DFT results

crystal; space group; system; method; result
Y2AgP2O; C2/m, no. 12; -; r²SCAN; "density 5.393 g/cm³; mean distance to the nearest neighbour 2.328 Å; lattice constant a 14.78 Å; lattice constant b 4.063 Å; lattice constant c 10.37 Å; β of the conventional cell 134.0 °"
NaMnCl3; R-3, no. 148; (11-20)-plane biaxial strain: -1.5%; SevenNet-l3i5 (machine-learned potential); "energy relative to the unstrained cell 1.521 meV/atom; mean in-plane stress, positive in tension -0.691 GPa"
L21 NbCo2Al; -; -; LAK; volume 13.7 Å³/atom
rhombohedral Sb; -; strained +1.12% in shear between [1-100] and [0001]; HSE06; "density of states within about 0.2 eV of the Fermi level 0.049 states/eV per atom; energy relative to the unstrained cell 0.403 meV/atom; shear stress 0.362 GPa"